Computed values

- Rb2ZnSnTe4 (I-42m): DFT (PBEsol) cell volume per atom 33.9 A^3/atom
- NpNi2Ge2 (P4/mmm), +1.5% uniaxial strain along [001]: DFT (PBEsol) cell volume per atom 15.4 A^3/atom
- Ge3Cl8 (F-43c), at 4 GPa: r2SCAN+D3(BJ) cell volume per atom 24.2 A^3/atom
- MgZrZn (P4/nmm): HISS cell volume per atom 19.8 A^3/atom